Calculated properties

formula, space group, case, method, mean distance from N to 3 N neighbours (for the defect's N) [Å]
BN, "F-43m, cubic", "N_B defect, q = +1, C3v", HSE06 at r²SCAN's lattice, 1.459